First-principles data

amorphous In-Ga-Zn oxide (In:Ga:Zn = 1:3:6), O atom (bonded to 1 Ga and 3 Zn at 1.82 to 2.04 Å), defect-free, quenched sample 6 / r2SCAN with semicore states (remark: such values missed their lab check; a learned potential made the glass) / C_Q(¹⁷O) -3.11 MHz